DFT results

Calculations on the reaction Ru(hfac)2(CO)2* + H* → Ru(hfac)(CO)2* + Hhfac* on Ru(0001) precovered with 5.0 H per nm² (1.59 nm² cell, Hhfac: hexafluoroacetylacetone (enol), hfac: hexafluoroacetylacetonate) with harmonic transition-state theory on RPBE//rev-vdW-DF2 (remark: the layer rearranges into a higher form than its reference, and a lower one may exist; the search may have missed a lower arrangement of the layer; DFT didn't follow the whole path; may be too fast, as any rise to the separated fragments isn't counted) yield a log10 of the forward rate constant in s⁻¹ (200 °C, per site at unit coverages) of 10.9, a log10 of the forward rate constant in s⁻¹ (300 °C, per site at unit coverages) of 11.5 and a log10 of the forward rate constant in s⁻¹ (400 °C, per site at unit coverages) of 11.9.